First-principles data

Within DFT (PBEsol), orthorhombic VAlB (Cmcm) is found to have an electrical resistivity at 300 K of 19.7 μΩ-cm. Within DFT (PBEsol), tetragonal Ag₅Cu₃ (P4/mmm) is found to have an electrical resistivity at 300 K of 2.5 μΩ-cm. Within r2SCAN meta-GGA, rhombohedral MgSrPdAg (R3m) is found to have an electrical resistivity at 300 K of 8.7 μΩ-cm. Within r2SCAN meta-GGA, rhombohedral Pt₃Pd₅ (R-3m) is found to have an electrical resistivity at 300 K of 11.6 μΩ-cm. tetragonal ZrIr₂Ga (I4/mmm) (at the lattice parameters of TiIr₂Ga) was studied in r2SCAN meta-GGA, where its electrical resistivity at 300 K equals 10.0 μΩ-cm. Within r2SCAN meta-GGA, rhombohedral Ta₆CN₅ (R32) is found to have an electrical resistivity at 300 K of 28.2 μΩ-cm. orthorhombic Mo₂CSi (Pmm2) was studied in DFT (PBEsol), where its electrical resistivity at 300 K equals 27.8 μΩ-cm. BaPtCu4 (P-6m2) was studied in DFT (PBEsol), where its electrical resistivity at 300 K equals 18.4 μΩ-cm. trigonal HfNb₂Mo₃N₆ (P312) was studied in DFT (PBEsol), where its electrical resistivity at 300 K equals 31.7 μΩ-cm. rhombohedral V₃Mo₃Sb₂ (R32) was studied in DFT (PBEsol), where its electrical resistivity at 300 K equals 28.0 μΩ-cm. Within DFT (PBEsol), tetragonal CaTiNbIr₂ (I-4m2) is found to have an electrical resistivity at 300 K of 27.3 μΩ-cm. Within DFT (PBEsol), hexagonal Ta₂NbB₆ (P6/mmm) is found to have an electrical resistivity at 300 K of 10.1 μΩ-cm. Within DFT (PBEsol), hexagonal ZrWGe (P-62m) (at the lattice parameters of TiWGe) is found to have an electrical resistivity at 300 K of 84.5 μΩ-cm. monoclinic Zr₃NbSi₄ (Pm) was studied in r2SCAN meta-GGA, where its electrical resistivity at 300 K equals 33.3 μΩ-cm. Within DFT (PBEsol), tetragonal TiNb₂Si₂ (P4/mbm) is found to have an electrical resistivity at 300 K of 27.4 μΩ-cm. orthorhombic Ti₃NbRu₄ (Pmmm) was studied in DFT (PBEsol), where its electrical resistivity at 300 K equals 13.7 μΩ-cm. Within r2SCAN meta-GGA, tetragonal CuInSn (P4/nmm) is found to have an electrical resistivity at 300 K of 10.1 μΩ-cm. Within r2SCAN meta-GGA, trigonal TiV₃In₂C₂ (P3m1) is found to have an electrical resistivity at 300 K of 47.2 μΩ-cm. monoclinic WMoSiGe₃ (Cm) was studied in r2SCAN meta-GGA, where its electrical resistivity at 300 K equals 21.8 μΩ-cm. Within DFT (PBEsol), tetragonal Sc₃VRu₄ (P4/mmm) is found to have an electrical resistivity at 300 K of 7.8 μΩ-cm. trigonal Nb₂Ta₄Mo₃ (P-3m1) was studied in DFT (PBEsol), where its electrical resistivity at 300 K equals 10.8 μΩ-cm. Sc2Ge (P4/nmm) (on the lattice of Ti2Ge) was studied in r2SCAN meta-GGA, where its electrical resistivity at 300 K equals 44.2 μΩ-cm. rhombohedral W₄Ti₃ (R3m) was studied in DFT (PBEsol), where its electrical resistivity at 300 K equals 29.7 μΩ-cm. orthorhombic TiCuZnGa (Pmmm) (at the lattice parameters of TiAuZnGa) was studied in DFT (PBEsol), where its electrical resistivity at 300 K equals 30.3 μΩ-cm.